Computed values

PBEsol run on Si(100)-(2×1), with one H on each dimer atom, band of the skeletal bend at N bonded to two C and Hf (mixed with the skeletal bend at Hf bonded to five C, two N and Si; motion of the slab's own bonds; 2 modes per cell) at the reacting site after the step Si-H* + HfCp(NMe2)3 → Si-Hf(C5H5)(NMe2)2* + HNMe2, 1.2 nm² cell (remark: not checked against measurements; the product may have lower forms; less sure, as it couples to atoms that were held) finished: infrared intensity (per cell, field normal to the surface) = 0.7 km/mol